First-principles data

At the rev-vdW-DF2//r²SCAN+rVV10 level, the ligand transfer F* + AlCl2(CH3) → Cl* + AlFCl(CH3), which hands Cl to a top Mg atom (originally bonded to 5 F) on MgF2(110) (1.58 nm² cell) (remark: not checked against measurements) shows a binding energy of the reactant on the surface before reaction (negative if bound) of -1.93 eV.
According to r²SCAN+rVV10, the etch step (*Si)(*SiH)2Si• + IF5(g) → (*Si)(*SiH)2SiF + IF4(g) (the dangling bond taking F from IF5) on H/Si(110) at a coverage of one H on every top-layer Si atom (1.25 nm² cell) (remark: not checked against measurements) has an initial-state adsorption energy Ead (negative for binding) of -0.43 eV and an energy of reaction for infinitely separated reactants and products of -1.69 eV.